Computed values

- RhSi (space group Pnma): r²SCAN compression modulus 218 GPa